Q: What does revPBE give for trigonal HfTa5C6 in P-3m1?
A: The density of states within about 0.4 eV of the Fermi level is 0.294 states/eV per atom.

Q: What does AM05 give for orthorhombic Nb3VO8 in Cmmm?
A: The density of states within about 0.4 eV of the Fermi level is 0.503 states/eV per atom, the spin polarisation near the Fermi level is 31.17 % and the largest spin moment on one atom is 1.816 μB.

Q: What does GFN1-xTB (tight binding) give for triclinic ordered Ta0.5Nb0.5WS4 in P1 (-1% biaxial strain in the (100) plane) (remark: doubtful: the average over energy may be far from the value at the Fermi level itself, and can even change the other way)?
A: The density of states within about 0.4 eV of the Fermi level is 0.588 states/eV per atom.

Q: What does r2SCAN give for Al4HfZrC5 in R3m (+3% biaxial strain in the (0001) plane, other dimensions held)?
A: The density of states within about 0.4 eV of the Fermi level is 0.141 states/eV per atom, the energy relative to the unstrained cell is 32.40 meV/atom and the mean in-plane stress, positive in tension is 13.71 GPa.

Task: estimate the r2SCAN+rVV10 result for hexagonal ordered NbW0.5Mo0.5S4 in P-6m2 (-0.5% uniaxial strain along [11-20]) (remark: doubtful).
Answer: density of states within about 0.4 eV of the Fermi level 0.344 states/eV per atom

Q: What does LDA give for pyrite-type rhodium ditelluride?
A: The density of states within about 0.4 eV of the Fermi level is 0.638 states/eV per atom.

Q: What does r2SCAN give for Nb3TaO8 in Cmmm?
A: The density of states within about 0.4 eV of the Fermi level is 0.346 states/eV per atom.

Task: estimate the r2SCAN result for monoclinic Ta3WSi8 in C2.
Answer: density of states within about 0.4 eV of the Fermi level 0.420 states/eV per atom

Q: What does LDA give for cubic silicon diselenide (SiSe2) in Pa-3?
A: The density of states within about 0.4 eV of the Fermi level is 0.420 states/eV per atom.

Task: estimate the LDA (VWN) result for rhombohedral ordered Nb0.75Ta0.25Co3 in R-3m.
Answer: density of states within about 0.4 eV of the Fermi level 1.024 states/eV per atom

Q: What does SCAN give for monoclinic Sn2Si4C3Ge3 in Cm?
A: The density of states within about 0.4 eV of the Fermi level is 0.138 states/eV per atom.

Q: What does PBE+D4 give for orthorhombic InAgSe in Pmmm (at 15 GPa)?
A: The density of states within about 0.4 eV of the Fermi level is 0.374 states/eV per atom.

Q: What does WC give for hexagonal ZrCo6Ge3Si3 in P-6m2?
A: The density of states within about 0.4 eV of the Fermi level is 0.679 states/eV per atom.

Task: estimate the r2SCAN result for monoclinic Sn6SiC5 in Cm (at 2 GPa).
Answer: density of states within about 0.4 eV of the Fermi level 0.258 states/eV per atom

Task: estimate the LDA result for Ti3C2Si in P63/mmc (+2.4% biaxial strain in the (0001) plane, other dimensions held).
Answer: density of states within about 0.4 eV of the Fermi level 0.304 states/eV per atom, energy relative to the unstrained cell 20.03 meV/atom and mean in-plane stress, positive in tension 11.12 GPa

Task: estimate the PBE+D3(BJ) result for monoclinic Si8C7Ge in Pm.
Answer: density of states within about 0.4 eV of the Fermi level 0.086 states/eV per atom

Task: estimate the PBE result for trigonal Cu6SeS5 in P3m1 (+3% shear strain between [0001] and [1-100]).
Answer: density of states within about 0.4 eV of the Fermi level 0.310 states/eV per atom

Q: What does r2SCAN give for Si7C in C2/m (+2.25% biaxial strain in the (001) plane, other dimensions held)?
A: The density of states within about 0.4 eV of the Fermi level is 0.060 states/eV per atom, the energy relative to the unstrained cell is 14.04 meV/atom and the mean in-plane stress, positive in tension is 5.494 GPa.

Q: What does LAK give for hexagonal Zr5Bi3Sb in P63/mcm?
A: The density of states within about 0.4 eV of the Fermi level is 0.610 states/eV per atom.

Task: estimate the PBEsol result for cubic Fe3C4 in Fd-3m (on the lattice of Fe3O4).
Answer: density of states within about 0.4 eV of the Fermi level 0.838 states/eV per atom, spin polarisation near the Fermi level 12.32 % and largest spin moment on one atom 1.611 μB

Task: estimate the LDA result for stannite-type Cu2CoSiS4 (at 5 GPa).
Answer: density of states within about 0.4 eV of the Fermi level 0.463 states/eV per atom and largest spin moment on one atom 1.737 μB

Task: estimate the PBEsol result for LiV2O4 in Fd-3m (-0.75% biaxial strain in the (001) plane).
Answer: density of states within about 0.4 eV of the Fermi level 0.614 states/eV per atom, spin polarisation near the Fermi level 67.39 %, largest spin moment on one atom 0.985 μB, energy relative to the unstrained cell 0.810 meV/atom and mean in-plane stress, positive in tension -1.709 GPa

Task: estimate the PBEsol result for Ba3FeN3 in P63/m (-3% biaxial strain in the (0001) plane).
Answer: density of states within about 0.4 eV of the Fermi level 0.341 states/eV per atom, largest spin moment on one atom 1.423 μB, energy relative to the unstrained cell 12.29 meV/atom and mean in-plane stress, positive in tension -3.380 GPa

Q: What does MS2 give for ZrW3O8 in P1 (on the lattice of Hf3ZrO8)?
A: The density of states within about 0.4 eV of the Fermi level is 0.576 states/eV per atom.